formula & symmetry & case & theory & remark & result & experimental value \\
\hline
TiBaSi2O7 & P4bm, tetragonal & - & r²SCAN & - & density 3.81 g/cm3; energy relative to competing phases 21 meV atom⁻¹; E_coh 6.48 eV atom⁻¹ & - \\
Tm4Bi2UO12 & P-1 & temperature: 300 & Boltzmann equation in PET-OMat, on a structure that the potential relaxed and DFT didn't & - & mean lattice thermal conductivity κL at 300 K (BTE, machine learning potential) 2.52 W/(m·K); phonon thermal conductivity in the direction of highest conductivity at 300 K from Boltzmann transport calculations with an ML potential 2.88 W/(m·K); smallest principal value of the MLIP-based BTE lattice thermal conductivity tensor at 300 K 2.25 W/(m·K); max/min LTC anisotropy at 300 K (MLIP-BTE) 1.28; Tr(κL)/3 of the isotope-pure crystal at 300 K from the phonon Boltzmann equation with an ML interatomic potential 2.52 W/(m·K); mode-averaged relative phonon linewidth ⟨Γ/ω⟩ (MLFF + BTE, 300 K) 3.5 % & - \\
klockmannite CuSe & P63/mmc & - & r²SCAN & - & density 5.95 g/cm3; E_coh 3.39 eV atom⁻¹; density of states at the Fermi level 0.29 per eV per atom & density 6.128 g/cm³ (klockmannite, 298 K, X-ray cell volume), cohesive energy 603 kJ/mol (heats of formation) \\
SnPd2Mg & Cmcm, orthorhombic & - & r²SCAN & - & mean atomic volume 17.7 Å³/atom & - \\
GaTlNH & P3m1, trigonal & spin polarization neglected & HSE06+D3 & - & computed Eg 0.13 eV & - \\
TlGeCl3 & P21/m & - & r2SCAN+rVV10 & - & net magnetization 0.00 Bohr magnetons per atom & - \\
RhRu3B6 & P3m1, trigonal & - & r²SCAN & - & net magnetization 0.00 Bohr magnetons per atom & - \\
Sr2Cu2Se & R-3m & - & r²SCAN & - & net magnetization 0.00 Bohr magnetons per atom & - \\
Sn2TaSc2B4 & P-6m2, hexagonal & - & r²SCAN & - & mean atomic volume 14.0 Å³/atom & - \\
NaGeNSe & Pca21, orthorhombic & - & r2SCAN+rVV10 with independent particles and HSE06's gap, where absorption reaches 1 per μm & 0.36 eV above the gap & E(α = 1 μm⁻¹) 2.71 eV & - \\
Cu3Au-type Pt3Mn & - & - & r²SCAN & - & density 17.80 g/cm3; energy relative to competing phases -41 meV atom⁻¹; E_coh 5.58 eV atom⁻¹; density of states at the Fermi level 0.72 per eV per atom & - \\
β-silver bismuth selenide & - & - & r2SCAN, averaged at 300 K & - & average hole effective mass 0.288 m_0 & - \\
CeKIO6 & P312, trigonal & - & HSE06 & - & computed direct gap Eg^dir 3.84 eV & - \\
AlZn3Pt4 & I4/mmm, tetragonal & - & r²SCAN & - & density 14.69 g/cm3; energy relative to competing phases 11 meV atom⁻¹; E_coh 4.59 eV atom⁻¹; density of states at the Fermi level 0.18 per eV per atom & - \\
magnesium gallate & R-3m, rhombohedral & - & HSE06 & - & formation energy per atom -2.15 eV atom⁻¹ & - \\
CrRbO2 & R-3m, rhombohedral & - & r2SCAN+U+rVV10, averaged at 300 K & - & average hole effective mass 4.16 m_0 & - \\
CdP4 & P21/c & temperature: 300 & Boltzmann equation in PET-MAD, on a structure that the potential relaxed and DFT didn't & - & mean lattice thermal conductivity κL at 300 K (BTE, machine learning potential) 1.12 W/(m·K); phonon thermal conductivity in the direction of highest conductivity at 300 K from Boltzmann transport calculations with an ML potential 1.41 W/(m·K); smallest principal value of the MLIP-based BTE lattice thermal conductivity tensor at 300 K 0.73 W/(m·K); max/min LTC anisotropy at 300 K (MLIP-BTE) 1.94; Tr(κL)/3 of the isotope-pure crystal at 300 K from the phonon Boltzmann equation with an ML interatomic potential 1.12 W/(m·K); mode-averaged relative phonon linewidth ⟨Γ/ω⟩ (MLFF + BTE, 300 K) 4.5 % & - \\
Sr2FeH5F & I4mm & - & HSE06 & - & computed direct gap Eg^dir 4.06 eV & - \\
ordered Ga0.5Al0.5As & P3m1, trigonal & - & r2SCAN+rVV10 & - & computed direct gap Eg^dir 1.46 eV & - \\
Li2PdH2 & I4/mmm & - & vdW-DF-cx & - & net magnetization 0.00 Bohr magnetons per atom & - \\
thallium cadmium chloride & Pnma, orthorhombic & - & r2SCAN+rVV10 & - & lowest optical phonon frequency ω_opt(Γ) 26 cm^-1; highest phonon frequency at Γ with the non-analytical term correction 245 cm^-1; polar coupling factor 1/ε(∞) − 1/ε(0) 0.175 & - \\
Li2MgTl & F-43m & - & r²SCAN & - & r2SCAN logarithmically averaged phonon energy ħω_log 12.0 meV; r2SCAN London penetration depth λL in the clean limit 37 nm; ξ_clean (r²SCAN) 7139 nm; electron–phonon coupling constant times mean square phonon energy in r2SCAN 179 meV² & - \\
RhLaNaH6 & Pmmm, orthorhombic & - & a learned potential, which relaxed it where DFT didn't & - & MLIP-optimized volume 10.59 Å³/atom; MLIP formation energy of the MLIP-relaxed structure -0.434 eV atom⁻¹; energy above the convex hull after relaxation with a machine-learned potential alone 40 meV atom⁻¹ & - \\
LiAs2O3I & P321 & gap: HSE06 & the Bethe-Salpeter equation (on r2SCAN's bands, from HSE06's gap) & - & first bright exciton energy (based on the HSE06 gap) 3.37 eV & - \\